Calculated properties

Crystal & Symmetry & Case & Theory & Density of states within about 0.4 eV of the Fermi level [states/eV per atom] \\
\hline
Ti$_{2}$TaW$_{2}$N$_{5}$ & P3m1, No. 156 & neutral tantalum vacancy defect, 40-atom cell & DFT-PBEsol & 0.429 \\
WC-type RuB & - & lithium substituting for ruthenium, 1 in 18 & SG4 & 0.332 \\